We ran r2SCAN on Zn substituting for Si (site 3 of 4) in TiVSi4 (space group P21/m) (6.25% Zn) and found that its density of states within about 0.4 eV of the Fermi level is 0.347 states/eV per atom.

When zirconium incorporated on the titanium sublattice in TiGeSi (space group Fdd2, orthorhombic) (dopant: Zr, 12.5%) is calculated with r2SCAN, the lattice constant a is 4.946 Å, the lattice constant b is 8.696 Å, the lattice constant c is 8.491 Å, the mean distance from the doped site to its 10 nearest neighbours is 2.800 Å and the change in volume per atom is 2.217 %.

We ran r2SCAN on PdNi (space group R-3m) and found that its density of states within about 0.2 eV of the Fermi level is 1.140 states/eV per atom, its mean Fermi velocity is 3.252 10⁵ m/s, its spin polarisation near the Fermi level is -70.41 % and its largest spin moment on one atom is 0.965 μB.

When NaAg3Ge2S6 (space group P1) is calculated with PBE, the mean electron mass is 0.17 m_e.